Calculated properties

## C₁₄H₁₈Br₂At₂N₂ [P-1]
PBEsol results
remark: doubtful
direction-averaged hole mass mh (harmonic mean): 3.613 m0

## CaPAsO₆ [P312]
HSE12 results
calculated direct gap Eg,dir: 7.319 eV

## Mg2Cr2O7 [C2/m], spins up-up-down
PBEsol results
largest local magnetic moment (spin contribution): 0.941 μ_B
total energy with respect to the solution started from parallel spins: -1.134 meV per Cr atom

## Ti₄Co [Ibam]
r²SCAN results
heat of formation: -0.07 eV atom⁻¹